Crystal & System & Functional & Remark & Vacuum level at the polarization's positive face minus that at its negative face [eV] \\
\hline
a free-standing (011) film of 8 cation layers cut from polar orthorhombic (Pca21) ZrO2 & polar axis c, with 1 × (O replaced by N on the positive face and H⁺ added on the negative face) per 38 Å² cell & LDA on r2SCAN+rVV10 geometries & not checked against measurements; sensitive to the arrangement of H & 0.20 \\
free-standing (011) slab of polar orthorhombic (Pca21) HfO2 with 8 cation layers & polar c axis, 1 O replaced by N on the positive surface and as many H⁺ adsorbed on the negative surface per 37 Å² cell & r2SCAN on r2SCAN+rVV10 geometries & not checked against measurements; sensitive to the arrangement of H & 0.29 \\
isolated AlN(0001) slab of 6 cation planes built from the P6_3mc wurtzite phase & 2×2 supercell, 4 NH2⁻ adsorbed on the positive surface and as many H⁺ on the negative surface per 33 Å² cell & r2SCAN on r2SCAN+rVV10 geometries & not checked against measurements; unsure, as the film's gap is nearly or fully closed in r2SCAN+rVV10; sensitive to the arrangement of H & 2.37 \\
a free-standing (101) film of 8 cation layers cut from polar orthorhombic (Pca21) Hf0.5Zr0.5O2 & polar axis c, Hf and Zr in alternate planes, 1×2 cell, with 1 × (OH⁻ added on the positive face and H⁺ added on the negative face) per 74 Å² cell & r2SCAN on r2SCAN+rVV10 geometries & not checked against measurements; sensitive to the arrangement of H & -0.70 \\